{"formula": "AgMg5CaSr", "sg": "#6", "xc": "HSE", "remark": "doubtful: it includes the strain energy of another functional's geometry", "energy of mixing from SrCaAg6 and SrCaMg6 in the Pmm2 structure [meV/atom]": -29.35}